{"formula": "lutetium copper selenide (LuCuSe2)", "sg": "Pnma", "xc": "DD-RSH-CAM with spin-orbit coupling", "calculated energy by which the lowest direct gap exceeds the band gap with the DD-RSH-CAM functional [eV]": 0.03}
{"formula": "RuAsSe", "sg": "P2_1/c", "case": "neutral As vacancy (V_As), under arsenic-rich conditions", "xc": "r2SCAN+rVV10", "formation enthalpy [eV]": 3.4}
{"formula": "Ag2Nb2MoO8F2", "sg": "Aem2", "xc": "r2SCAN+rVV10", "net magnetic moment μ [Bohr magnetons per atom]": 0.0}
{"formula": "CaZnAsF", "sg": "R-3m", "xc": "DFT-r2SCAN", "crystal density [g/cm3]": 4.55, "decomposition energy ΔEd (compound minus competing phases) [meV atom⁻¹]": 49, "cohesive energy of the solid [eV per atom]": 3.86}
{"formula": "lithium molybdenum indium phosphide (LiMoIn26P26)", "sg": "F-43m", "xc": "r2SCAN+rVV10", "net magnetic moment μ [Bohr magnetons per atom]": 0.1}
{"formula": "Lu2ZrN2", "sg": "P-3m1", "xc": "r2SCAN+rVV10", "net magnetic moment μ [Bohr magnetons per atom]": 0.0}
{"formula": "manganese thorium nitride (MnTh2N3)", "sg": "Immm", "xc": "DFT-r2SCAN", "maximum local moment m_max [μ_B]": 2.39, "magnetization [T]": 0.00, "magnitude of the spin polarization at the Fermi level [%]": 0.00, "E(lowest non-FM order) − E(FM) [meV per magnetic atom]": -75}
{"formula": "strontium scandium aluminum oxide (Sr2ScAlO5)", "sg": "Ima2", "case": "(010) face", "xc": "DFT-r2SCAN", "surface energy σ [J m⁻²]": 1.4}
{"formula": "Zr4C3", "sg": "C2/m", "case": "interstitial H", "xc": "DFT-r2SCAN", "binding energy of a single interstitial H atom [eV]": 0.85, "partial atomic volume of a single added H atom [Å³]": -0.5, "total magnetic moment of the cell with one extra H atom relative to the pristine cell [μ_B]": 0.00}
{"formula": "BeGaAl2GeN5", "sg": "Cmc2_1", "case": "B incorporated on the Ge sublattice (B_Ge)", "xc": "r2SCAN, against HSE06's band edges", "boron acceptor ionization energy [eV]": 0.53, "deepest defect transition level, from the nearer of the VBM and CBM [eV]": 0.53}
{"formula": "Hf32CuC28S8", "sg": "P-3m1", "xc": "DFT-r2SCAN", "mean atomic volume [A^3/atom]": 14}
{"formula": "lithium bismuth sulfide (LiBiS2)", "sg": "I4_1/amd", "case": "neutral Bi vacancy (V_Bi), under bismuth-rich conditions", "xc": "r2SCAN+rVV10", "formation enthalpy [eV]": 2.5}
{"formula": "Ti-Ta-Al compound Ti2TaAl", "sg": "I4/mmm", "xc": "DFT-r2SCAN", "calculated electronic band gap [eV]": 0.0}
{"formula": "Cs2Ba3W3Re2O20", "sg": "I4_1/a", "xc": "DFT-r2SCAN", "net magnetic moment μ [Bohr magnetons per atom]": 0.0}
{"formula": "aluminum titanium nitride (Al3Ti8N7)", "sg": "R-3m", "case": "(01-18) face", "xc": "DFT-r2SCAN", "electron work function [eV]": 3.3}
{"formula": "Sr3YAlNb4SiO14", "sg": "P2_1", "xc": "DD-RSH-CAM with spin-orbit coupling", "calculated energy by which the lowest direct gap exceeds the band gap with the DD-RSH-CAM functional [eV]": 0.13}